First-principles data

chalcopyrite BeSnAs2; HSE06; calculated band gap 1.32 eV
orthorhombic SrCa2Sb2 in Pnma, no. 62; HSE06; calculated band gap 1.27 eV
CsRbZnO2 in Ima2; HSE06; calculated band gap 3.49 eV